According to GGA-PBEsol, tetragonal ordered Sn0.25Ge0.75Se2 [P-4] has a calculated energy gap of 1.35 eV.
At the HSEsol level, trigonal La3As2Sb [P-3m1] shows an elastic stiffness coefficient c33 of 107.7 GPa, an elastic stiffness coefficient c44 of 58.02 GPa, a Poisson's ratio (Voigt–Reuss–Hill average) of 0.246, a polycrystalline longitudinal elastic wave velocity vl of 4.452 km s⁻¹, a S-wave velocity of the polycrystalline material of 2.583 km s⁻¹ and a Debye temperature from elastic constants of 273.4 K.
According to LDA, LaPtGe2Sn [I4mm] has an average volume per atom of 21.1 Å3/atom.
According to mTASK, trigonal Na2ThAs2 [P-3m1] ((11-20) in-plane biaxial strain of -1.2%) has a calculated energy gap of 2.34 eV.